Computed values

We ran DFT (PBEsol) on ZnAl2SnN4 [I-4] and found that its electron effective mass is 0.20 m₀.
We ran DFT (r2SCAN) on Sc2MgO4 [R3m] and found that its electron effective mass is 1.00 m₀.
When SnZrSr2O6 [Pm] is calculated with hybrid DFT (HSE06), the electron effective mass is 0.51 m₀.
When Al2AsSb [R3m] is calculated with DFT (PBEsol), the electron effective mass is 0.10 m₀.
We ran r2SCAN+D4 on InCd2NaSe2S2 [Fmm2] and found that its electron effective mass is 0.18 m₀.
We ran MS0 on LiCs2OCl [P4/mmm] and found that its electron effective mass is 0.43 m₀.
We ran DFT (PBEsol) on ThMg2S4 [Cmmm] (remark: doubtful) and found that its electron effective mass is 0.29 m₀.
When ordered Mg0.8Zn0.2O [R-3m] is calculated with DFT (r2SCAN), the electron effective mass is 0.40 m₀.
When CdZn2SSe2 [I-4m2] is calculated with mBEEF, the electron effective mass is 0.15 m₀.
We ran r2SCAN+D3(BJ)-ATM on V2CuLiMg2O8 [Amm2] and found that its electron effective mass is 3.77 m₀.
We ran r2SCAN+D3(BJ) on TiZr2S3H3Br3 [Cm] and found that its electron effective mass is 1.42 m₀.
When AlHgSI [P3m1] is calculated with rVV10, the electron effective mass is 0.22 m₀.
We ran DFT (r2SCAN) on Hf2ZrO6 [Cm] (remark: doubtful) and found that its electron effective mass is 2.36 m₀.
When ordered LiBeP0.5As0.5 [P-6m2] is calculated with mTASK, the electron effective mass is 0.32 m₀.
We ran r2SCAN+D3(BJ) on PtN2O2 [R-3m] and found that its electron effective mass is 2.97 m₀.
When Hf2ZrSnS8 [C2/m] is calculated with r2SCAN+rVV10 (remark: doubtful: the gap is so narrow that the bands may be inverted), the electron effective mass is 0.23 m₀.